Formula  Symmetry  Method  Volume [Å³/atom]
tetragonal BiCaO2I  I4mm  r2SCAN+rVV10  21.0
tetragonal NiTiTb  P4/nmm  revTPSS  18.9
Zr3TiN  C2/m  r²SCAN  18.5
trigonal Ni8SiP2  P-3  r²SCAN  10.6